Computed values

r²SCAN run on CuAuGe in P4/nmm finished: electrons per atom (filled shells, Cu 3d) = 9.7, band centre from the Fermi level (filled shells, Cu 3d) = -3.17 eV, electrons per atom (filled shells, Au 5d) = 9.6, band centre from the Fermi level (filled shells, Au 5d) = -5.04 eV, electrons per atom (filled shells, Ge 4s) = 1.7, band centre from the Fermi level (filled shells, Ge 4s) = -8.47 eV
r²SCAN run on PdTeO4 in Pbcn finished: electrons per atom (filled shells, O 2p) = 4.9, band centre from the valence band top (filled shells, O 2p) = -4.35 eV
r²SCAN+U run on CsNaFe9(PO4)6F2 in P-1 finished: electrons per atom (filled shells, O 2p) = 5.1, band centre from the valence band top (filled shells, O 2p) = -4.99 eV, electrons per atom (filled shells, F 2p) = 5.8, band centre from the valence band top (filled shells, F 2p) = -5.22 eV
r²SCAN run on Ca2B8O13(OH)2 in P-1 finished: electrons per atom (filled shells, H 1s) = 0.3, band centre from the valence band top (filled shells, H 1s) = -5.98 eV, electrons per atom (filled shells, B 2p) = 1.1, band centre from the valence band top (filled shells, B 2p) = -5.23 eV, electrons per atom (filled shells, O 2p) = 5.0, band centre from the valence band top (filled shells, O 2p) = -3.08 eV
r²SCAN run on Sc2CuAl8 in P4/mmm finished: electrons per atom (filled shells, Sc 3d) = 2.2, band centre from the Fermi level (filled shells, Sc 3d) = -2.22 eV, electrons per atom (filled shells, Cu 3d) = 9.7, band centre from the Fermi level (filled shells, Cu 3d) = -4.84 eV, electrons per atom (filled shells, Al 3p) = 2.2, band centre from the Fermi level (filled shells, Al 3p) = -3.83 eV
r²SCAN run on BaPtGeSi2 in I4mm finished: electrons per atom (filled shells, Ge 4p) = 3.1, band centre from the Fermi level (filled shells, Ge 4p) = -3.34 eV, electrons per atom (filled shells, Si 3p) = 2.8, band centre from the Fermi level (filled shells, Si 3p) = -3.65 eV
r²SCAN+rVV10 run on PdAuBi4 in P21/c finished: electrons per atom (filled shells, Pd 4d) = 9.3, band centre from the Fermi level (filled shells, Pd 4d) = -3.46 eV, electrons per atom (filled shells, Au 5d) = 9.6, band centre from the Fermi level (filled shells, Au 5d) = -5.11 eV, electrons per atom (filled shells, Bi 6s) = 1.9, band centre from the Fermi level (filled shells, Bi 6s) = -10.99 eV
r²SCAN run on MgAg2Au8 in C2/m finished: electrons per atom (filled shells, Ag 4d) = 9.9, band centre from the Fermi level (filled shells, Ag 4d) = -4.58 eV, electrons per atom (filled shells, Au 5d) = 9.8, band centre from the Fermi level (filled shells, Au 5d) = -4.44 eV